Computed values

r²SCAN ΔSCF gives an In atom (neighbours O at 2.13, 2.16, 2.26, 2.41 and 2.44 Å; H at 1.89 Å; nearest metal In at 3.25 Å; 1.89 Å from the defect) at interstitial H (charge -1; as H on metal; nearest metals In at 1.9 Å, In at 2.0 Å, Zn at 2.5 Å, Ga at 2.7 Å and Zn at 3.1 Å) in amorphous In-Ga-Zn oxide (In:Ga:Zn = 2:2:1) (remark: not checked against measurements; a learned potential made the glass; usually not the lowest form at this charge; includes a lasting rearrangement of the glass; without the cell's charged background, about 0.2 eV higher per unit of positive charge) a core-level In 3d binding-energy shift (relative to its element's mean in the defect-free film) of 0.42 eV.